Calculations on a free-standing TiO2(110) thin film (rutile, P42/mnm, 6 cation layers) (unpassivated slab, 2×1 in-plane supercell, 1 Hf in place of Ti per 38 Å², dopants in the outermost cation plane) with LDA on r²SCAN+rVV10 geometries (remark: the same calculation in r2SCAN+rVV10 missed its lab check) yield a segregation energy from the film's middle (negative if favorable) of 0.109 eV per Hf.